formula	system	theory	remark	N-Si distance in the transition state (breaking bond) [Å]	magnitude of the transition state's imaginary frequency (rigid slab) [cm-1]	net Bader charge on the adsorbate in the transition state [e]	zero-point correction to the forward barrier [eV]
the reaction SiH3N(CH3)2* → N(CH3)2* + SiH3* on Si-terminated PtSi(011) (axes b < a < c) precovered with 6.3 Cl per nm²	1.58 nm² cell	rev-vdW-DF2	the surface itself rearranges	2.14	202	-0.22	0.04
surface reaction SiIN(C(CH3)(NCH3))(CH3)(ads) → Me-amd(ads) + SiI(ads) on CoSi2(110) (Co/Si termination)	Me-amd: N,N'-dimethylacetamidinate	rev-vdW-DF2	-	2.21	132	-0.56	0.01